{"formula": "Si", "sg": "Fd3̄m, cubic", "case": "interstitial Cr at the Frank partial of vacancy type, Burgers vector 1/3⟨111⟩, line along ⟨110⟩, fault plane (111), core structure: 5/7 ring, with every atom fourfold, one defect per 15.4 Å of line", "xc": "HSE06 on r2SCAN geometries", "remark": "the same calculation in r2SCAN missed its lab check", "segregation energy to the dislocation with EF at VBM + 0.17 eV, sign chosen so that positive means attraction [eV]": 0.49, "segregation energy to the dislocation with EF at VBM + 0.92 eV, sign chosen so that positive means attraction [eV]": 0.76}
{"formula": "InP", "sg": "F-43m", "case": "Ni on In's site at the P core of the 90° Shockley partial, Burgers vector 1/6⟨112⟩, line along ⟨110⟩, glide plane (111), core structure: glide set, with the double-period reconstruction, one defect per 16.7 Å of line", "xc": "HSE06 on r2SCAN geometries", "remark": "the same calculation in r2SCAN missed its lab check in Si; includes the potential of a charged line, which depends on the cell", "segregation energy to the dislocation with EF at VBM + 0.55 eV, sign chosen so that positive means attraction [eV]": 0.71, "segregation energy to the dislocation with EF at VBM + 1.35 eV, sign chosen so that positive means attraction [eV]": 0.93}
{"formula": "GaAs", "sg": "F4̄3m, cubic", "case": "Si on As's site at the As core of the perfect 60° dislocation, Burgers vector 1/2⟨110⟩, line along ⟨110⟩, glide plane (111), core structure: glide set, with a 5/7 ring and a single period, one defect per 16.0 Å of line", "xc": "DFT-r2SCAN", "remark": "this method missed its lab check in Si; includes the potential of a charged line, which depends on the cell", "segregation energy to the dislocation with EF at VBM + 0.16 eV, sign chosen so that positive means attraction [eV]": 1.34, "segregation energy to the dislocation with EF at VBM + 0.72 eV, sign chosen so that positive means attraction [eV]": 0.28}
{"formula": "SiC", "sg": "F4̄3m, cubic", "case": "S on C's site at the C core of the 90° Shockley partial, Burgers vector 1/6⟨112⟩, line along ⟨110⟩, glide plane (111), core structure: glide set, with the double-period reconstruction, one defect per 12.3 Å of line", "xc": "DFT-r2SCAN", "remark": "this method missed its lab check in Si", "defect–dislocation binding energy for q = +2, positive for attraction [eV]": 0.90}
{"formula": "W", "sg": "Im-3m", "case": "Re on W's site at the 1/2⟨111⟩ edge dislocation, Burgers vector 1/2⟨111⟩, line along ⟨112⟩, glide plane (110), one defect per 7.7 Å of line", "xc": "DFT-PBEsol", "remark": "the same calculation in r2SCAN missed its lab check", "defect–dislocation binding energy, positive for attraction [eV]": 0.53}
{"formula": "GaSb", "sg": "F4̄3m, cubic", "case": "Ge on Sb's site at the Ga core of the 90° Shockley partial, Burgers vector 1/6⟨112⟩, line along ⟨110⟩, glide plane (111), core structure: glide set, with the double-period reconstruction, one defect per 17.3 Å of line", "xc": "HSE06 on r2SCAN geometries", "remark": "the same calculation in r2SCAN missed its lab check in Si; only the best place tried, as it's hardly bound or is repelled; includes the potential of a charged line, which depends on the cell; an electronic state is unsure", "defect–dislocation binding energy for q = -1, positive for attraction [eV]": -0.18}
{"formula": "GaN", "sg": "P6₃mc, hexagonal", "case": "interstitial H at the perfect basal screw dislocation, Burgers vector 1/3⟨11-20⟩, line along ⟨11-20⟩, core structure: shuffle set, in the middle of a six-membered ring, one defect per 12.7 Å of line", "xc": "HSE06 on r2SCAN geometries", "remark": "the same calculation in r2SCAN missed its lab check in Si", "segregation energy to the dislocation with EF at VBM + 0.16 eV, sign chosen so that positive means attraction [eV]": 1.58, "segregation energy to the dislocation with EF at VBM + 2.98 eV, sign chosen so that positive means attraction [eV]": 2.27}
{"formula": "Ge", "sg": "Fd-3m", "case": "S on Ge's site at the 30° Shockley partial, Burgers vector 1/6⟨112⟩, line along ⟨110⟩, glide plane (111), core structure: glide set, with its core atoms paired along the line, one defect per 16.1 Å of line", "xc": "DFT-r2SCAN", "remark": "this method missed its lab check in Si", "segregation energy to the dislocation with EF at VBM + 0.09 eV, sign chosen so that positive means attraction [eV]": 1.08, "segregation energy to the dislocation with EF at VBM + 0.23 eV, sign chosen so that positive means attraction [eV]": 1.22}